DFT results

[transition-state theory on rev-vdW-DF2//r²SCAN+rVV10 (no better than guessing on published processes)] bare TiN(100) against amorphous SiO2 terminated by 4.1 OH per nm², initial uptake of MoOF4 with no inhibitor, 10 Pa precursor partial pressure (remark: this method missed its lab check on sticking probabilities; first steps on ideal surfaces, not a film's selectivity; one patch of a glass that a learned potential made; the slab has a lower form; this approach missed its lab check on selectivity; uptake on TiN(100) may be too high): log10 of the uptake rate on TiN(100) over that on SiO2 at 250 °C = 0.7, log10 of the uptake rate on TiN(100) over that on SiO2 at 400 °C = 1.5, log10 of the uptake rate on TiN(100) over that on SiO2 at 550 °C = 2.1